| formula | space group | measured | method | result |
|---|---|---|---|---|
| Cd₁₅Nd₄S₂₁ | P31m, no. 157 | - | r²SCAN | density 4.61 g/cm3; formation energy with respect to competing phases 54 meV atom⁻¹ |
| Pr₂K₄Se₂S₅ | P2, no. 3 | - | r²SCAN | density 3.32 g/cm3; formation energy with respect to competing phases 34 meV atom⁻¹ |
| PdZnCu₂O₄ | Cmmm, no. 65 | - | r²SCAN+U | density 6.59 g/cm3 |
| tetragonal perovskite TiSnO3 | P4mm | - | r²SCAN | density 5.37 g/cm3; formation energy with respect to competing phases 94 meV atom⁻¹; cohesive energy 5.76 eV per atom |
| perovskite OsSrO₃ | Pnma, no. 62 | - | r²SCAN | density 8.77 g/cm3; formation energy with respect to competing phases 70 meV atom⁻¹; cohesive energy 5.60 eV per atom; density of states at the Fermi level 0.22 per eV per atom |
| VHgAg₃O₄ | P1, no. 1 | - | r²SCAN | density 7.67 g/cm3; formation energy with respect to competing phases -42 meV atom⁻¹; cohesive energy 3.97 eV per atom |
| CuPt₃Y₂ | R3̄m, no. 166 | - | r²SCAN | density 12.68 g/cm3; formation energy with respect to competing phases 37 meV atom⁻¹; cohesive energy 5.88 eV per atom; density of states at the Fermi level 0.53 per eV per atom |
| ReTaTi₂ | Fm3̄m, no. 225 | - | PBEsol | density 12.29 g/cm3; density of states at the Fermi level 1.53 per eV per atom |
| LiSrAsO4 | P31c | - | r²SCAN | density 4.08 g/cm3; formation energy with respect to competing phases 16 meV atom⁻¹; cohesive energy 4.85 eV per atom |
| SnZnBaAs | I4/mmm, no. 139 | - | r²SCAN+rVV10 | density 6.06 g/cm3; formation energy with respect to competing phases 86 meV atom⁻¹; cohesive energy 3.32 eV per atom; density of states at the Fermi level 0.28 per eV per atom |
| NaCaLa(O2)F4 | Cm | - | PBEsol | density 3.87 g/cm3; formation energy with respect to competing phases 161 meV atom⁻¹ |
| TiMg₂ON₂ | P3̄m1, no. 164 | - | r²SCAN | density 4.05 g/cm3; formation energy with respect to competing phases 4 meV atom⁻¹; cohesive energy 5.46 eV per atom |
| Sn₂HfO₄ | P4₂/mbc, no. 135 | - | r²SCAN+rVV10 | density 6.73 g/cm3; formation energy with respect to competing phases 98 meV atom⁻¹; cohesive energy 5.97 eV per atom |
| V₃MgO₇ | Pmmn, no. 59 | - | r²SCAN+U | density 3.65 g/cm3; formation energy with respect to competing phases 32 meV atom⁻¹ |
| copper monotelluride | P3̄m1, no. 164 | CuTe (orthorhombic, Pmmn): density 7.09 g/cm³ (298 K) | r²SCAN+D4 | density 6.73 g/cm3; formation energy with respect to competing phases 16 meV atom⁻¹; density of states at the Fermi level 0.53 per eV per atom |
| Pd2Pt8As3Se5 | P1 | - | r²SCAN | density 11.86 g/cm3; formation energy with respect to competing phases 30 meV atom⁻¹; cohesive energy 4.54 eV per atom; density of states at the Fermi level 0.34 per eV per atom |
| NaAgSiS3 | Cc | - | revTPSS | density 3.09 g/cm3 |
| lanthanum oxyiodide | Imm2, no. 44 | - | r²SCAN+rVV10 | density 5.84 g/cm3; formation energy with respect to competing phases 29 meV atom⁻¹; cohesive energy 5.92 eV per atom; density of states at the Fermi level 0.00 per eV per atom |
| Sr3LaAgMn2O9 | Cc | - | r²SCAN+U | density 5.98 g/cm3; formation energy with respect to competing phases 54 meV atom⁻¹; density of states at the Fermi level 0.17 per eV per atom |
| Ga₂MgAs₂S₄ | R3̄m, no. 166 | - | r²SCAN+rVV10 | density 3.74 g/cm3; formation energy with respect to competing phases 15 meV atom⁻¹; cohesive energy 3.76 eV per atom |
| Li3PS4 | Pmn21 | - | r²SCAN+rVV10 | density 1.93 g/cm3; formation energy with respect to competing phases -16 meV atom⁻¹; cohesive energy 3.67 eV per atom |
| Mo₇La₇O₃₀ | R3̄, no. 148 | - | r²SCAN+U | density 6.09 g/cm3; formation energy with respect to competing phases 1 meV atom⁻¹ |
| Zn₃Rb₂Te₄ | Ibam, no. 72 | - | r²SCAN | density 4.84 g/cm3; formation energy with respect to competing phases 2 meV atom⁻¹; cohesive energy 2.50 eV per atom |
| NaKHCl | R3m, no. 160 | - | r²SCAN | density 1.81 g/cm3; formation energy with respect to competing phases 85 meV atom⁻¹; cohesive energy 2.57 eV per atom |